gas-phase dissociative ionization e⁻ + Si(nPr)(OMe) → Si(OMe)⁺ + nPr + 2 e⁻
functional: B2GP-PLYP-D3(BJ)//ωB97X-D3(BJ)
remark: not checked against measurements
thermochemical threshold energy at 0 K: 9.05 eV

Si-Ge bond breaking by H2O in the water-solvated Si(GeH$_3$)F$_2$-GeH$_3$ cluster model of SiGe, associative pathway in pure water, 3 extra explicit H2O
functional: ωB97M-V/SMD//B3LYP-D4
remark: this method missed its lab check; ωB97M-V's barriers for Ge and SiGe are far above those from measured etch rates
gas-phase electronic part of the Gibbs energy barrier at 25 °C: 93.7 kJ/mol
continuum solvation part of the Gibbs energy barrier at 25 °C: -76.7 kJ/mol
zero-point part of the Gibbs energy barrier at 25 °C: 1.3 kJ/mol
thermal enthalpy part of the Gibbs energy barrier at 25 °C: -0.5 kJ/mol
entropic (-TΔS) part of the Gibbs energy barrier at 25 °C: 44.2 kJ/mol

low-density non-crystalline InGaZnO$_4$ (mass density 5.24 g/cm³), Ga atom (bonded to 4 O; 3.69 Å from the defect) at an O vacancy holding two H (charge +2; as one H on metal and a hydroxyl; the missing O was bonded to 2 Ga and 2 Zn; nearest metals Ga at 1.8 Å, Ga at 1.9 Å, Zn at 2.6 Å, Zn at 3.4 Å and Zn at 3.6 Å)
functional: HSE06 on r2SCAN geometries
remark: such values missed their lab check; a learned potential made the glass; includes a lasting rearrangement of the glass
quadrupole coupling C_Q of ⁷¹Ga: -7.5 MHz

electron-attachment-induced cleavage of vapor-phase GeF$_3$Cl into neutral GeF$_3$ and the atomic chlorine anion
functional: B2GP-PLYP-D3(BJ)//ωB97X-D3(BJ)
remark: not checked against measurements
thermochemical threshold energy at 0 K: 0.46 eV

a-InGaZnO (In:Ga:Zn = 1:2:1), O atom (bonded to 1 Ga and 2 Zn; 3.49 Å from the defect) at an O vacancy (charge 0; the missing O was bonded to 1 In, 2 Ga and 1 Zn; nearest metals Ga at 1.6 Å, In at 1.6 Å, Zn at 1.9 Å, Ga at 3.2 Å and Ga at 3.2 Å)
functional: r²SCAN
remark: such values missed their lab check; a learned potential made the glass; includes a lasting rearrangement of the glass
quadrupole coupling C_Q of ¹⁷O: 4.15 MHz
field-gradient asymmetry η: 0.58

Ag adatom on Ni(111)
functional: transition-state theory on r2SCAN+rVV10 with RPBE's prefactor
remark: this method missed its lab check on barriers; only a scale, as the barrier is under 3 kT
rate per path of hopping in the easiest direction (25 °C): 1.1e+11 s⁻¹
rate per path of hopping in the easiest direction (100 °C): 1.7e+11 s⁻¹
rate per path of hopping in the easiest direction (250 °C): 2.9e+11 s⁻¹
rate per path of hopping in the easiest direction (400 °C): 3.8e+11 s⁻¹

a-In-Ga-O (cation ratio In:Ga = 1:5), Ga atom (with a share of the trapped electrons; neighbours O at 1.86, 1.88 and 1.89 Å; nearest metal Ga at 2.56 Å; 1.65 Å from the defect) at an O vacancy (charge 0; the missing O was bonded to 4 Ga; nearest metals Ga at 1.3 Å, Ga at 1.6 Å, Ga at 2.3 Å, Ga at 2.3 Å and Ga at 3.4 Å)
functional: r²SCAN
remark: not checked against measurements; a learned potential made the glass; with the core hole its sign may differ
initial-state Ga 1s binding-energy shift (relative to its element's mean in the defect-free film): -0.08 eV
initial-state Ga 1s binding-energy shift (relative to the same atom without the defect): 0.11 eV

rhombohedral Al$_4$C$_5$Zr$_2$ (R-3m), relaxed using the r2SCAN functional
functional: LAK + Boltzmann transport with a constant mean free path
remark: not checked against measurements
transverse orbital magnetoresistance Δρ/ρ (averaged over three axes, with field times mean free path at 100 T nm): 1.6 %
transverse orbital magnetoresistance Δρ/ρ (averaged over three axes, with field times mean free path at 1000 T nm): 55 %
longitudinal orbital magnetoresistance Δρ/ρ (averaged over three axes, with field times mean free path at 100 T nm): 0.63 %
longitudinal orbital magnetoresistance Δρ/ρ (averaged over three axes, with field times mean free path at 1000 T nm): 11 %

gas-phase reaction WHF5 → WF4 + HF
functional: ωB97M(2)//PBE0-D3(BJ)
remark: not checked against measurements
activation enthalpy at 298 K (one step): 139.9 kJ/mol

gaseous Pb(NMe2)
functional: PBE0-D3(BJ)
dipole moment: 0.09 D
HOMO energy: -4.31 eV
theoretical HOMO-LUMO gap: 2.23 eV
zero-point energy: 212.0 kJ/mol
standard entropy at 298 K: 334 J/(mol K)
harmonic wavenumber of the strongest infrared band: 2966 cm-1

bare (001)-oriented monoclinic HfO$_2$ surface, ordered monolayer of the alcohol C12H26O (R-OH → RO* + H*, R = dodecyl, H* on a surface anion)
functional: r2SCAN+rVV10 on rev-vdW-DF2 geometries
remark: not checked against measurements; a small difference, which magnifies errors; at one density or more, includes a rearrangement of the surface
reaction energy per added molecule (on going from 2.53 to 3.79 per nm², negative if favourable): -3.3 eV

a-InGaZnO (In:Ga:Zn = 1:1:2), Ga atom (bonded to 4 O; 2.68 Å from the defect) at an O vacancy holding one H (charge +1; as H on metal; the missing O was bonded to 1 In, 1 Ga and 2 Zn; nearest metals In at 2.0 Å, Zn at 2.3 Å, Zn at 2.4 Å, Ga at 2.7 Å and Zn at 3.5 Å)
functional: r²SCAN
remark: such values missed their lab check; a learned potential made the glass; includes a lasting rearrangement of the glass
quadrupole coupling C_Q of ⁷¹Ga: 24.8 MHz
field-gradient asymmetry η: 0.46

SiH4 adsorbed on Ru(0001), with a quarter layer of O in hcp hollows (2×2), coverage 0.99 per nm², reacted: split into SiH2 (on Ru) and 2 × H (on Ru), 2 Si-H bonds opened
functional: RPBE
remark: not checked against measurements
reactive adsorption energy from the gas (negative if exothermic): -1.46 eV

Hf$_{0.5}$Zr$_{0.5}$O$_2$:Nd (Pca2₁, 12.5% cation-site substitution, 3.12% of O sites vacant for charge balance), zero external stress, single Hf$_{14}$Zr$_{14}$Nd$_4$O$_{62}$ SQS cell, concerted ferroelectric switching by O migration across the cation layers via Pbcm
functional: r²SCAN
remark: the same calculation in r2SCAN+rVV10 missed its lab check; real films switch at far lower fields
intrinsic coercive field from the path's steepest slope (forward): 20.0 MV/cm
intrinsic coercive field from the path's steepest slope (backward): 31.1 MV/cm

Si$_4$O$_5$N$_2$ on (001) silicon, Si atom (bonded to 2 O at 1.63 to 1.64 Å, 1 N at 1.72 Å and 1 Si at 2.34 Å; 4.4 Å from the defect's centre; 0.9 Å into the amorphous Si4O5N2 from the interface) at interstitial H (charge -1; 1.4 Å into the Si from the interface) in a stack
functional: HSE06 ΔSCF
remark: atoms' shifts narrowly missed their lab check; one small model of the interface; the frozen core made Si's shifts 12% too large in test molecules; includes this model's interface dipole
core-level Si 2p binding-energy shift (relative to the mean line inside the Si without the defect): 1.59 eV

atomic S adsorbate on the Cu(110) slab, S at 1.8 at./nm², strongest binding site
functional: RPBE on rescaled rev-vdW-DF2 geometries
remark: the same calculation in rev-vdW-DF2 missed its lab check on pure metals
adsorption energy (S taken from gaseous H2S minus H2, negative if exothermic): -1.16 eV